First-principles data

* CoPt7 (I4/mmm), +1.6% biaxial strain in the (001) plane, other dimensions held: SOGGA density of states within about 0.2 eV of the Fermi level 1.411 states/eV per atom, spin polarisation near the Fermi level -24.16 %, largest spin moment on one atom 2.075 μB, energy relative to the unstrained cell 13.85 meV/atom, mean in-plane stress, positive in tension 9.258 GPa
* WTa2Si2C5 (R3m), on the lattice of WTi2Si2C5: SG4 density of states within about 0.2 eV of the Fermi level 0.384 states/eV per atom
* LaAuAg (I4mm): r2SCAN meta-GGA density of states within about 0.2 eV of the Fermi level 0.499 states/eV per atom, mean Fermi velocity 6.198 10⁵ m/s
* NdCuPb (P6_3/mmc): GGA-PBEsol (remark: not the ground state; doubtful) density of states within about 0.2 eV of the Fermi level 3.171 states/eV per atom